DFT results

| Crystal | Symmetry | Case | Functional | Result |
|---|---|---|---|---|
| HfPtAs | F4̄3m, #216 | - | r2SCAN | magnetization M 0.00 μ_B/atom |
| Li₂W₂O₇ | P1̄, #2 | - | r2SCAN | ΔEf -2.38 eV atom⁻¹ |
| ordered W₀.₂₅Mo₀.₇₅N | Cmc2₁, #36 | - | r2SCAN | ρ 10.84 g/cm³; cohesive energy per atom 5.97 eV atom⁻¹; electronic DOS g(EF) 0.314 per eV per atom |
| MnPt₂Cu | P4/mmm, #123 | - | r2SCAN | magnetization M 0.00 μ_B/atom |
| TaTeSe | P3̄m1, #164 | - | PBEsol | ρ 8.93 g/cm³; ΔE vs. competing phases 50 meV/atom; electronic DOS g(EF) 1.04 per eV per atom |
| Ag₃SbS₄ | Pmn2₁, #31 | - | the study of doping limits (r2SCAN, against HSE06's band edges) | n-type pinning energy below the CBM -0.06 eV; p-type doping limit above the VBM 0.04 eV |
| ScNi₄As₂ | P4₂/mnm, #136 | (110) surface plane, spin polarization neglected | r2SCAN | surface formation energy 1.53 J m⁻² |
| MgIn2Se4 | I-4 | - | HSE06 | magnetization M 0.00 μ_B/atom |